Computed values

Crystal; Symmetry; System; Theory; Remark; Surface energy σ [J/m²]
monoclinic PdSi15C16 (001) surface; Cm; -; r2SCAN; -; 2.3
Ag2MgGeTe4; I-42m; (101) surface; r2SCAN+rVV10; -; 0.4
orthorhombic Pb5Bi3 intermetallic; Amm2; (011) surface plane; r2SCAN+rVV10; -; 0.4
monoclinic scandium indium sulfide (Sc3InS6); C2/c; (26-1) surface plane; r2SCAN; -; 0.5
tetragonal TiW7 intermetallic; P4/mmm; (312) surface plane; r2SCAN; -; 3.7
Eu3CdO; Pm-3m; (110) surface; r2SCAN; -; 0.7
Mg16Hf7TcO32; C2/m; (11-1) surface; r2SCAN; -; 1.3
antiperovskite Mn3SnN; Pm-3m; (110) surface; r2SCAN; -; 1.2
alpha-sodium metavanadate (010) surface; C2/c; -; r2SCAN; -; 0.4
cubic Ti2MoIr intermetallic; Fm-3m; (100) surface plane; LDA; -; 3.3
tetragonal CaZrBi intermetallic; I4/mmm; (001) surface plane; r2SCAN+rVV10; -; 0.5
cubic zinc beryllium telluride (Zn3BeTe4); P-43m; (310) surface plane; r2SCAN+rVV10; perhaps lowered by a distortion; 0.6
tetragonal lanthanum lead antimonide (La4PbSb2); I-42d; (301) surface plane; r2SCAN+rVV10; -; 1.0
Hf2ZrN4; Pnma; (001) surface; r2SCAN; -; 1.5
tetragonal TiVAl2 intermetallic; P4/mmm; (110) surface plane; r2SCAN; -; 1.8
rhombohedral zinc aluminum sulfide (Zn3Al2S6); R3; (11-20) surface plane; r2SCAN+rVV10; -; 0.8